[DFT-HSE06] RbLaIn2I6 (R3): theoretical direct band gap = 3.188 eV
[DFT-PBEsol] orthorhombic Pb₂Sb₂O₄BrCl (Amm2, No. 38), [001] axis strained uniaxially by +0.8%: theoretical direct band gap = 1.869 eV
[DFT-HSE06] Ag2TeI4 (I4/m): theoretical direct band gap = 2.482 eV
[GLLB-SC] tetragonal BeGaAlTe₄ (I4̄, No. 82), (001) in-plane biaxial strain of +1.6%, no out-of-plane cell relaxation: theoretical direct band gap = 2.594 eV